Simulation summary

adsorbate-free Ir (111) facet, surface Ir atom (bonded to 9 Ir, and to Ta of the adsorbate; 0.1 Å above the adsorbate-free surface's top heavy atom) beside the adsorbed product of the step TaCl5 → TaCl4* + Cl*, at a coverage of 0.98/nm²
functional: RPBE ΔSCF on r²SCAN+rVV10 geometries
remark: its lab check passed, but had no case like this; the product may have lower forms
Ir 4f7/2 BE (vs. E_F, one-point calibration to experiment): 60.66 eV
iridium 4f7/2 core-electron binding energy shift (ΔCEBE) from the same level in the substrate: -0.15 eV